Cu₈U₃ScSi₈ (I4mm, tetragonal) by DFT-r2SCAN -> electronic density of states near the Fermi level (within about 0.4 eV) 0.587 states/eV per atom, spin polarisation near the Fermi level 45.82 %, largest atomic spin magnetic moment 2.337 μB
Cd₇S₅SeTe (R3m, rhombohedral), under an applied pressure of 1.5 GPa by DFT-r2SCAN -> electronic density of states near the Fermi level (within about 0.4 eV) 0.089 states/eV per atom
Au₃Cr (Pm3̄m, cubic), parallel spins by DFT (LDA) -> electronic density of states near the Fermi level (within about 0.4 eV) 0.523 states/eV per atom, spin polarisation near the Fermi level 13.95 %, largest atomic spin magnetic moment 3.602 μB
CaIn5O8 (F-43m), at 10 GPa by DFT-r2SCAN -> electronic density of states near the Fermi level (within about 0.4 eV) 0.082 states/eV per atom